GGA-PBEsol gives the (010) face of manganese boride Mn₂B (Fddd, no. 70) (5.3 Å film) (remark: doubtful) a density of electronic states g(E) within roughly 0.2 eV on either side of the Fermi level of 1.040 states/eV per atom, a DOS spin polarization near E_F of 17.35 % and a maximum spin magnetic moment on a single atom of 2.810 μ_B.

PBEsol+DMFT predicts that H₄FeNBr₃ (P6₃, no. 173) has a largest local d moment surviving at long times in the paramagnet of 3.871 μ_B and a maximum short-time (τ = 0) d-shell moment of 3.888 μ_B.

MACE-MPA-0 (machine-learned potential) predicts that Mg3IrGa3Ge2 (P-62m) has an E_form of -0.3 eV/atom.

DD-r2SCANH predicts that the Si_Al defect (next to 1 As and 3 P) in Al₂In₂P₃As (P3m1, no. 156) (1 in 8) has a calculated energy separation between the highest filled and lowest empty states of 0.000 eV.

optB88-vdW gives the Al₂AsSb(010) surface (R3̄m, no. 166) (9.5 Å film) a workfunction of 4.5 eV.

SG4 gives the (010) face of cesium thallium chloride Cs₂Tl₃Cl₅ (C2/m, no. 12) (9.1 Å film) an electron affinity (EA) of 1.3 eV.

GGA-PBEsol gives the Sc_Ta defect in TaCo₂Cu intermetallic (P4/mmm, no. 123) (1 in 8) a ΔE_sub of -0.2 eV.

PET-MAD-S 1.6 (machine-learned potential) gives the Ir_In defect in B1 InAs (1 in 16) a ΔE_sub of 0.2 eV.

GGA-PBEsol predicts that ZnCdHg2Te4 (Cm) has an average distance between Cd and its 4 nearest neighbours of 2.825 Å and an average distance between Zn and its 4 nearest neighbours of 2.669 Å.

DFT-LDA gives Sr3PbTe4 (P4/mmm) a calculated largest gap near E_F of 1.286 eV and a calculated energy separation between the highest filled and lowest empty states of 1.286 eV.

GGA-PBEsol predicts that a neutral O vacancy (next to 5 Mg and 1 V) in CaMg6VO8 (P4/mmm) (32-atom cell, from the pure elements) has a defect formation enthalpy ΔH_f of 6.2 eV.

HSE06 hybrid DFT predicts that the neutral Cu_Ga defect (3-fold site) in Zr₂Cu₂Ga₃ intermetallic (P2₁/m, no. 11) (28-atom cell) has a density of electronic states g(E) within roughly 0.4 eV on either side of the Fermi level of 0.392 states/eV per atom.